{"compound": "Co in place of Al at the RuAl(110) / TiN(111) (Ti-terminated) coincidence interface", "system": "solute occupying the most compressed Al site, one per 1.64 nm², surface cells matched 13:21, rotated by 11.3°, TiN strained 1.7% and -1.2%", "method": "r²SCAN", "remark": "not checked against measurements; an idealized interface, with no sites tried inside the TiN", "impurity segregation energy with respect to a substitutional lattice site in bulk RuAl (negative if bound) [eV]": 0.03}
{"compound": "fluorite-type In₂Pt", "method": "r²SCAN", "remark": "not checked against measurements", "EPC constant λ": 0.336, "electron–phonon transport coupling parameter": 0.309, "ωln (log-averaged phonon frequency) [meV]": 10.3}
{"compound": "gaseous NbS", "system": "name: niobium monosulfide", "method": "ωB97M-V//ωB97X-D3(BJ)", "spin multiplicity of the ground state": 4}
{"compound": "clean amorphous InGaZnO₄ surface", "system": "surface O atom (bonded to Ga and Zn, and to Al of the adsorbate; 1.1 Å below the adsorbate-free surface's top heavy atom) beside reacted AlEt3 (split into C4H10Al (on O) and C2H5 (on Ga)), areal coverage of 0.86 per square nanometer", "method": "r²SCAN+rVV10", "remark": "one small patch, and a learned potential made the glass; other products may be lower", "length of the O–Ga bond [Å]": 1.79, "length of the O–Zn bond [Å]": 2.17, "O–Al bond length to the adsorbate [Å]": 1.76}
{"compound": "fluorite-type CoSi₂", "space_group": "Fm3̄m, no. 225", "system": "Ta_Co", "method": "RPBE", "remark": "not checked against measurements", "lowest eigenvalue of the elastic dipole tensor (positive for lattice expansion) [eV]": 4.1, "median of the three elastic dipole tensor eigenvalues (positive when the crystal tends to expand) [eV]": 19.5, "elastic dipole tensor, max. principal value (> 0 for expansion) [eV]": 19.5}
{"compound": "bare monoclinic WO3(001)", "system": "ordered monolayer of the sulfonic acid C8H18O3S (R-SO3H → RSO3* + H*, R = octyl, H* on a surface anion), 1.84 molecules per nm², 1 per cell", "method": "rev-vdW-DF2", "remark": "not checked against measurements; protons moved, so the layer isn't quite the equation's product", "average reaction energy per adsorbate (uncoated surface and gas as reference, negative = favourable) [eV]": -1.80, "energy change per unit area on reaction of the gas with the uncoated surface (negative if energy is released) [eV/nm²]": -3.3}
{"compound": "B₂Ta", "space_group": "P6/mmm, no. 191", "system": "Al_B", "method": "PBEsol on r²SCAN geometries", "remark": "not checked against measurements", "heat of solution of aluminum (references: bulk Al and bulk B) [eV]": 4.16}
{"compound": "elementary step SiH₂OC(CH₃)(CHC(CH₃)(O))(ads) → acac(ads) + SiH₂(ads) on the Mo(110) surface", "system": "acac: acetylacetonate", "method": "harmonic transition-state theory on r²SCAN+rVV10//rev-vdW-DF2", "remark": "the same calculation in rev-vdW-DF2 missed its lab check on barriers", "log₁₀ of the forward rate constant kf (s⁻¹) at 200 °C": 12.4, "log₁₀ of the forward rate constant kf (s⁻¹) at 300 °C": 12.5, "log₁₀ of the forward rate constant kf (s⁻¹) at 400 °C": 12.6, "log10 of the reverse rate constant in s⁻¹ at 300 °C, per site at unit coverages": 5.5}